Q: What does r2SCAN meta-GGA give for C4H10Cl2N6O4Zn in P2_1/c, No. 14 (at a pressure of 8 GPa)?
A: The lowest zone-centre optic mode frequency (negative when imaginary) is 60.33 cm-1, the ⟨ε_∞⟩ is 3.075 and the n_avg (long-wavelength limit, mean over directions) is 1.754.

Task: estimate the DFT (PBEsol) result for Sr2Bi2O2Se3 in C2/m, No. 12 ((001) in-plane biaxial strain of -1.5%).
Answer: electron band mass 0.44 mₑ

Q: What does TASK give for Al2InAs3 in Cmc21 (+0.75% uniaxial strain along [001])?
A: The calculated band gap is 2.35 eV.

Q: What does PET-OMat-S (machine-learned potential) give for NpPSe in P4/nmm?
A: The volume per atom is 20.9 Å^3/atom.

Task: estimate the r²SCAN+rVV10 result for YAuO3 in R-3c, No. 167 (remark: doubtful: it includes the strain energy of another functional's geometry).
Answer: formation energy from the elements -1.80 eV/atom

Task: estimate the DFT (PBEsol) result for Ti2MnRh2PdGa2 in P-4m2, No. 115.
Answer: formation energy from the elements -0.73 eV/atom

Task: estimate the PET-OMat-S (machine-learned potential) result for GeIrSi in Pnma, No. 62.
Answer: shear modulus (VRH average) 45.77 GPa, Hill Young's modulus E_H 124.8 GPa, polycrystalline Poisson's ratio ν (Hill average) 0.363, longitudinal wave velocity of the polycrystalline aggregate 4.558 km/s, aggregate shear-wave velocity V_S 2.112 km/s and Θ_D (elastic) 282.2 K

Q: What does DD-r²SCANH give for Rb2SnH5F in I4mm, No. 107 (+2.25% strain along [100], no Poisson relaxation)?
A: The absorption edge at α = 10 μm⁻¹ is 7.008 eV, the reflectivity R(λ = 589 nm) is 5.241 %, the refractive index n (λ = 589 nm) is 1.594, the imaginary part of the refractive index at 589 nm is 0.000, the refractive index n (λ = 193 nm) is 1.902 and the imaginary part of the refractive index at 193 nm is 0.063.